Calculated properties

Formula & Space group & Functional & Result \\
\hline
Ir5 Ni1 & Cmmm & DFT-r2SCAN & Im ε$_{inter}$ at ħω = 3 eV 18; Im ε$_{inter}$ at ħω = 5 eV 6.5 \\
Mg1 Rh4 Sc1 & F-43m & DFT-r2SCAN & Im ε$_{inter}$ at ħω = 3 eV 13; Im ε$_{inter}$ at ħω = 5 eV 6.8 \\
Hf2 Mg1 Pd2 & P4/mbm & DFT-r2SCAN & Im ε$_{inter}$ at ħω = 0.5 eV 85; Im ε$_{inter}$ at ħω = 0.75 eV 59; Im ε$_{inter}$ at ħω = 1 eV 37; Im ε$_{inter}$ at ħω = 1.25 eV 28; Im ε$_{inter}$ at ħω = 1.5 eV 22; Im ε$_{inter}$ at ħω = 2 eV 18 \\
Mg2InAl & R-3m & DFT-r2SCAN & Im ε$_{inter}$ at ħω = 3 eV 6.5; Im ε$_{inter}$ at ħω = 5 eV 1.1 \\